| formula | case | functional | remark | BE(Ru 3d5/2) relative to the Fermi edge with single-line experimental calibration [eV] | ΔE<sub>B</sub>(Ru 3d5/2) relative to the substrate line [eV] | Ru 3d5/2 BE shift from the substrate line (initial-state part only) [eV] | final-state component of the Ru 3d5/2 CLS (referenced to the substrate line) [eV] |
|---|---|---|---|---|---|---|---|
| Ru(0001) with one hcp-bound O atom per four top-layer Ru atoms (2×2 periodicity) | surface Ru atom (bonded to 9 Ru, and to C of the adsorbate; 1.2 Å below the adsorbate-free surface's top heavy atom) beside the adsorbed product of the step Pt(MeCp)Me3 → C9H15Pt* + H* (Pt(MeCp)Me3 dissociates at a C-H bond of the ring's methyl), coverage 0.99 × 10¹⁴ cm⁻² | r²SCAN ΔSCF on r²SCAN+rVV10 geometries | its lab check passed, but had no case like this; the product may have lower forms | 279.55 | -0.45 | -0.39 | -0.06 |